DFT results

crystal & space group & system & functional & result \\
\hline
Sr2Pt3Al4Ge & P-4m2 & substitutional Zn impurity at the Ge site, 1 in 4 & HSE06 & near-Fermi-level density of states (DOS, window half-width ≈ 0.4 eV) 0.405 states/eV per atom \\
Ba3Ga2Si4 & C2/m & - & PBEsol & near-Fermi-level density of states (DOS, window half-width ≈ 0.4 eV) 0.434 states/eV per atom \\
VMoS2Te2 & Cm & - & rev-vdW-DF2 & near-Fermi-level density of states (DOS, window half-width ≈ 0.4 eV) 0.367 states/eV per atom; spin polarisation in the vicinity of the Fermi level -23.50 %; largest on-site spin moment 0.635 μ_B \\
Ir3PtAl4 & P4/mmm & - & TPSS & near-Fermi-level density of states (DOS, window half-width ≈ 0.4 eV) 0.199 states/eV per atom \\
TaRu5Al4 & P4/mmm & Cu substituting for Ru (next to 4 Al, 6 Ru and 4 Ta), 1 in 20 & r2SCAN & near-Fermi-level density of states (DOS, window half-width ≈ 0.4 eV) 0.505 states/eV per atom \\
Co2AuSi4 & R-3m & substitutional Ga impurity at the Si site (10-fold site), 1 in 16 & LDA & near-Fermi-level density of states (DOS, window half-width ≈ 0.4 eV) 0.396 states/eV per atom \\
MoRh2Co & Amm2 & - & r2SCAN & near-Fermi-level density of states (DOS, window half-width ≈ 0.4 eV) 0.630 states/eV per atom; spin polarisation in the vicinity of the Fermi level 3.75 %; largest on-site spin moment 1.615 μ_B \\
Sr4AlGa5 & Amm2 & - & r2SCAN & near-Fermi-level density of states (DOS, window half-width ≈ 0.4 eV) 0.530 states/eV per atom; Voigt–Reuss–Hill shear modulus 28.65 GPa; VRH Young's modulus 69.18 GPa; Voigt-Reuss-Hill Poisson ratio ν_VRH 0.207; v_L (polycrystal) 4.261 km s⁻¹; polycrystalline shear wave velocity 2.589 km s⁻¹ \\
LaCu2Sb2 & Cmme & - & BEEF-vdW & near-Fermi-level density of states (DOS, window half-width ≈ 0.4 eV) 0.329 states/eV per atom \\
Pt2Sn3 & P63/mmc & Al substituting for Sn (10-fold site), 4.17% Al & r2SCAN & near-Fermi-level density of states (DOS, window half-width ≈ 0.4 eV) 0.299 states/eV per atom \\
Ca2Ir5B4 & Fmmm & - & r2SCAN & near-Fermi-level density of states (DOS, window half-width ≈ 0.4 eV) 0.314 states/eV per atom \\
TiCuAl4 & I4/mmm & W substituting for Ti, 1 in 4 & HSEsol & near-Fermi-level density of states (DOS, window half-width ≈ 0.4 eV) 0.445 states/eV per atom \\